DFT-PBEsol gives CaH3Ni in Pm-3m (remark: doubtful) a density of states within about 0.4 eV of the Fermi energy of 0.195 states/eV per atom.
WC predicts that niobium diboride (NbB2) in Cmmm has a density of states within about 0.4 eV of the Fermi energy of 0.322 states/eV per atom.
DFT-r2SCAN gives a neutral Zr vacancy (site 2 of 2) in Zr4WC5 in R-3m (30-atom cell) a density of states within about 0.4 eV of the Fermi energy of 0.375 states/eV per atom.
DFT-r2SCAN gives a neutral native O interstitial in IrMo3O8 in R-3 (24-atom supercell) a density of states within about 0.4 eV of the Fermi energy of 0.291 states/eV per atom, a spin polarisation in the vicinity of the Fermi level of 83.20 %, a net spin magnetisation per cell of 7.951 μ_B and a maximum local spin moment of 1.004 μ_B.